According to r2SCAN+rVV10//rev-vdW-DF2, atomic F adsorbed on Si-terminated tetragonal MoSi2(112) precovered with 12.1 F per nm² (1.24 nm² cell) (remark: the same calculation in rev-vdW-DF2 missed its lab check on clean surfaces; the surface itself rearranges; the layer rearranges into a higher form than its reference, and a lower one may exist; may include a further rebuilding of the surface) has an adsorption energy E_ads (negative = bound) of -4.61 eV and a ΔE_ads relative to the clean surface (positive = weaker adsorption) of 0.94 eV. According to transition-state theory on HSE06-D3(BJ)//r2SCAN+rVV10, the reaction HfCl4 → HfCl3* + Cl* at a full inhibitor layer of butylamine (bound by BuNH2 + OH* → C4H10N* + H2O; 4.2 per nm²) on amorphous HfO2 with 6.7 OH per nm² (1.19 nm² cell, gas at 10 Pa) (remark: not checked against measurements; from a constrained structure, not a true saddle; one patch of a glass that a learned potential made; other bonds change too; with estimated vibrations) has a decadic logarithm of the reverse reaction rate constant, k in s⁻¹, at 250 °C of 7.6 and a log10 of the forward rate per site in s⁻¹ at 250 °C, ignoring the reverse reaction of 4.1. At the r2SCAN+SOC level, the niobium nickel germanide NbNiGe (Pnma) (r2SCAN structure, axes b < a < c) shows an a-axis ρ₀λ figure of merit in the constant-mean-free-path approximation of 13.6 ×10⁻¹⁶ Ω m², a ρλ along the b axis at constant λ of 29.7 ×10⁻¹⁶ Ω m², a (ρ₀λ)_c, constant mean free path of 21.3 ×10⁻¹⁶ Ω m² and a product of bulk resistivity and electron mean free path ρ0λ (constant λ, conductivity averaged over directions) of 19.5 ×10⁻¹⁶ Ω m². At the rev-vdW-DF2 level, BF on the (0001) surface of ruthenium shows a net charge of the adsorbed species by Bader analysis of -0.04 e, a work function shift on adsorption at 1 adsorbate per 1.02 nm² of 0.22 eV and a maximum harmonic vibrational wavenumber of the adsorbate of 1240 cm^-1. According to r2SCAN-D4//ωB97X-D3(BJ), the electron-impact fragmentation of FeF(CO)3 gas into the cation Fe(CO)3⁺ and the atomic anion F⁻ (remark: not checked against measurements; a ground state's spin is unsure) has a thermodynamic threshold (T = 0 K) of 8.74 eV. At the r2SCAN on r2SCAN+rVV10 geometries level, a Si atom (in C3H9Si; bonded to 3 C, and to N of the surface) of the adsorbed product of the step N-H* + SiMe3Cl → N-SiMe3* + HCl on (0001) face of beta-Si3N4 bearing 6.0 NH2 and 6.0 NH species per square nanometre (coverage 0.67 per nm²) (remark: the product may have lower forms) shows a ground-state q_Bader(Si) of 2.89 e, a Bader charge on Si in the core-hole state, including the charge of the hole of 2.20 e and an increase in the adsorbate's Bader electron population with the core hole (an overestimate of the charge transfer) of 0.30. At the scalar-relativistic r2SCAN level, an isolated neutral O–Co atom pair (lowest electronic state found, spin-unrestricted) shows a net number of unpaired spins at a separation of 0.9 Å of 3, a net number of unpaired spins at a separation of 1 Å of 3, a net number of unpaired spins at a separation of 1.1 Å of 3, a net number of unpaired spins at a separation of 1.2 Å of 3, a net number of unpaired spins at a separation of 1.3 Å of 3 and a net number of unpaired spins at a separation of 1.4 Å of 3. According to transition-state theory on r2SCAN+rVV10, the reaction SiH2Cl2(g) → SiH2Cl* + Cl* (dissociative adsorption) at the two atoms of the upper terrace's last dimer (bare Si and bare Si) on Si(001)-(2×1):H surface with SB steps of the rebonded type, bare only at the reaction site (4.73 nm² cell) (remark: this method missed its lab check on barriers) has a log10 of the rate constant in s⁻¹ from the adsorbed state at 800 °C of 11.2.